crystal & space group & system & functional & remark & result \\
\hline
cubic Cu$_3$O$_{12}$Sn$_4$Sr & No. 204 & - & Boltzmann equation in the hybrid HSE06 & - & HSE06 mean relative line width of the phonon modes at room temperature from the Peierls-Boltzmann equation 1.09 % \\
orthorhombic GdMnO$_3$ & - & temperature: 300 & Boltzmann equation in the hybrid HSE06 & - & HSE06 mean relative line width of the phonon modes at room temperature from the Peierls-Boltzmann equation 2.01 %; wave-like tunneling fraction of κ$_L$ at room temperature from the Boltzmann transport equation with HSE06 7.44 % \\
Bi3Te2Se & P-3m1 & temperature: 300 & Boltzmann equation in the hybrid HSE06+D3 & relaxed again to a c axis 7% shorter than its try's & HSE06 mean relative line width of the phonon modes at room temperature from the Peierls-Boltzmann equation 1.64 %; wave-like tunneling fraction of κ$_L$ at room temperature from the Boltzmann transport equation with HSE06 8.73 % \\
tetragonal CdHg$_4$Se$_5$ & No. 119 & temperature: 300 & Boltzmann equation in the hybrid HSE06 & - & HSE06 mean relative line width of the phonon modes at room temperature from the Peierls-Boltzmann equation 5.19 % \\
HfTiN2 & P63/mmc & temperature: 300, grain: 20 & Boltzmann equation in the hybrid HSE06 & - & HSE06 mean relative line width of the phonon modes at room temperature from the Peierls-Boltzmann equation 0.64 %; wave-like tunneling fraction of κ$_L$ at room temperature from the Boltzmann transport equation with HSE06 0.33 % \\
CdIn2Se4 & P-3m1 & temperature: 300 & Boltzmann equation in the hybrid HSE06+D3 & - & HSE06 mean relative line width of the phonon modes at room temperature from the Peierls-Boltzmann equation 8.35 % \\
Hg3CdTe4 & P-43m & temperature: 300 & Boltzmann equation in the hybrid HSE06 & - & HSE06 mean relative line width of the phonon modes at room temperature from the Peierls-Boltzmann equation 6.08 % \\
Ba2GdCu3O6 & P4/mmm & temperature: 300 & Boltzmann equation in the hybrid HSE06 & - & HSE06 mean relative line width of the phonon modes at room temperature from the Peierls-Boltzmann equation 3.57 % \\
monoclinic BiCa$_2$MnO$_6$ & No. 14 & temperature: 300 & Boltzmann equation in the hybrid HSE06 & - & HSE06 mean relative line width of the phonon modes at room temperature from the Peierls-Boltzmann equation 3.41 %; wave-like tunneling fraction of κ$_L$ at room temperature from the Boltzmann transport equation with HSE06 30.88 % \\
trigonal Nb$_4$O$_{15}$Ra$_5$ & No. 164 & temperature: 300 & Boltzmann equation in the hybrid HSE06 & - & HSE06 mean relative line width of the phonon modes at room temperature from the Peierls-Boltzmann equation 16.41 % \\
ZnMnTe2 & P-4m2 & temperature: 300 & Boltzmann equation in the hybrid HSE06 & - & HSE06 mean relative line width of the phonon modes at room temperature from the Peierls-Boltzmann equation 1.10 %; wave-like tunneling fraction of κ$_L$ at room temperature from the Boltzmann transport equation with HSE06 0.00 % \\
monoclinic Li$_3$O$_6$SbZn$_2$ & No. 12 & temperature: 300 & Boltzmann equation in the hybrid HSE06 & - & HSE06 mean relative line width of the phonon modes at room temperature from the Peierls-Boltzmann equation 16.24 % \\